DFT results

## C₇Si₅ in P1, triclinic
LDA results
volume per atom: 9.0 Å³/atom

## ZnAs in Pbca, (100) surface, 8.6 Å film
GGA-PBE results
conduction band minimum below the vacuum level: 4.22 eV